First-principles data

Crystal & Space group & System & Theory & Remark & Result \\
\hline
CrIr$_{3}$ intermetallic & P6$_{3}$/mmc, no. 194 & - & DFT (LDA) & - & density of states within about 0.2 eV of the Fermi level 0.889 states/eV per atom; spin polarisation near the Fermi level 3.41 %; largest spin moment on one atom 0.087 μB \\
La$_{2}$PtAuZn$_{4}$ intermetallic & Amm2, no. 38 & Co$_{\mathrm{Pt}}$, 1 out of 4 & WC & doubtful: it includes the strain energy of another functional's geometry & substitution energy 2.18 eV \\
ZrFe10Si2 & C2/m & neutral N interstitial, 26-atom cell, from the pure elements & DFT (r2SCAN) & - & defect formation energy 0.54 eV \\
Ti2V2W3 & R-3m & (10-11) surface, 11.2 Å film & DFT-PBEsol & - & density of states within about 0.2 eV of the Fermi level 1.294 states/eV per atom; spin polarisation near the Fermi level -5.03 %; largest spin moment on one atom 1.076 μB \\
Al4PAsSb2 & P3m1 & (11-20) surface, 10.3 Å film & HISS & - & calculated band gap 1.86 eV \\
Na3LaCl6 & R-3 & (11-20) surface, 7.0 Å film & hybrid DFT (HSE06) & - & ionization energy 7.94 eV \\
Mg$_{2}$Tl intermetallic & P31m, no. 157 & H$_{\mathrm{i}}^{×}$, simulation box of 54 atoms & DFT (r2SCAN) & - & largest shift of a host atom 0.159 Å \\
magnesium mercury sulfide (MgHg$_{2}$S$_{3}$) & Imm2, no. 44 & (010) face, 6.1 Å thick layer & hybrid DFT (HSE06) & - & ionization energy 6.54 eV \\